AlSbO₄ (I4₁md) by r2SCAN => shear modulus of elasticity 131 GPa, tensile modulus 329 GPa
Mn2Co2GaAl3 (C2/m) by r2SCAN => shear modulus of elasticity 82 GPa, tensile modulus 203 GPa